crystal, space group, system, method, remark, result
YRh₄Ge₆, I4̄2m, boron interstitial defect, LDA, -, binding energy of a single interstitial B atom -1.97 eV; change in cell volume induced by one extra boron atom 4.6 Å3; M_tot(host cell + one B atom) − M_tot(host cell) 0.00 μB
epsilon-Ag₃Sn, Pmmn, boron interstitial defect, r2SCAN, -, binding energy of a single interstitial B atom -2.56 eV; change in cell volume induced by one extra boron atom 11.7 Å3; M_tot(host cell + one B atom) − M_tot(host cell) 0.00 μB
Co₃Ni₂, R3̄m, boron interstitial defect, r2SCAN, -, binding energy of a single interstitial B atom -0.40 eV; change in cell volume induced by one extra boron atom 8.4 Å3; M_tot(host cell + one B atom) − M_tot(host cell) -1.49 μB
YAl₃N₄, Cm, boron interstitial defect, r2SCAN, with the framework broken, binding energy of a single interstitial B atom -2.30 eV
Sc₅Si₃, P6₃/mcm, boron interstitial defect, r2SCAN, -, binding energy of a single interstitial B atom -0.14 eV; change in cell volume induced by one extra boron atom 6.7 Å3; M_tot(host cell + one B atom) − M_tot(host cell) 0.00 μB
Fe₇Co, Im3̄m, boron interstitial defect, r2SCAN, -, binding energy of a single interstitial B atom -0.90 eV; change in cell volume induced by one extra boron atom 6.7 Å3; M_tot(host cell + one B atom) − M_tot(host cell) -1.47 μB
Zr₃Ni₆Al₂, Im3̄m, boron interstitial defect, r2SCAN, -, binding energy of a single interstitial B atom 1.41 eV; change in cell volume induced by one extra boron atom 4.3 Å3; M_tot(host cell + one B atom) − M_tot(host cell) 0.00 μB
PdGe64, R-3m, interstitial B, r2SCAN, -, binding energy of a single interstitial B atom -3.11 eV; change in cell volume induced by one extra boron atom 16.1 Å3; M_tot(host cell + one B atom) − M_tot(host cell) 0.00 μB
211 MAX phase Zr₂AlC, -, boron interstitial defect, r2SCAN, -, binding energy of a single interstitial B atom 0.51 eV; change in cell volume induced by one extra boron atom -6.0 Å3; M_tot(host cell + one B atom) − M_tot(host cell) 0.00 μB
VPt₈, I4/mmm, boron interstitial defect, r2SCAN, -, binding energy of a single interstitial B atom -0.12 eV; change in cell volume induced by one extra boron atom 11.4 Å3; M_tot(host cell + one B atom) − M_tot(host cell) 0.80 μB
Hf₂TiN₃, I4/mmm, boron interstitial defect, r2SCAN, with one N atom pushed out of its site, binding energy of a single interstitial B atom -3.23 eV; change in cell volume induced by one extra boron atom 11.8 Å3
Hf₅Zr₂N₂, C2/m, boron interstitial defect, r2SCAN, -, binding energy of a single interstitial B atom 1.43 eV; change in cell volume induced by one extra boron atom 6.0 Å3; M_tot(host cell + one B atom) − M_tot(host cell) 0.00 μB
Ta₂NbC₂, C2/c, boron interstitial defect, r2SCAN, -, binding energy of a single interstitial B atom 1.30 eV; change in cell volume induced by one extra boron atom 5.0 Å3; M_tot(host cell + one B atom) − M_tot(host cell) 0.00 μB
Pt₂Ge₃, Pnma, boron interstitial defect, r2SCAN, -, binding energy of a single interstitial B atom -1.36 eV; change in cell volume induced by one extra boron atom 3.0 Å3; M_tot(host cell + one B atom) − M_tot(host cell) 0.00 μB
PdPt₈, I4/mmm, boron interstitial defect, r2SCAN, -, binding energy of a single interstitial B atom 0.53 eV; change in cell volume induced by one extra boron atom 8.7 Å3; M_tot(host cell + one B atom) − M_tot(host cell) -3.72 μB
CsC₂N₅, C2/c, boron interstitial defect, r2SCAN, with the framework broken, binding energy of a single interstitial B atom -0.87 eV